Calculated properties

[HISS] a-In-Sn-O (In:Sn = 1:1) containing an H_i defect (remark: a learned potential made the glass; not checked against measurements; leaves out levels buried in the valence band; some of its traps are shallow in r2SCAN, and may ionise in a larger cell): std. dev. over sites of the occupied Kohn-Sham defect eigenvalue, charge -1, hydroxyl adjacent to two trapped electrons = 0.40 eV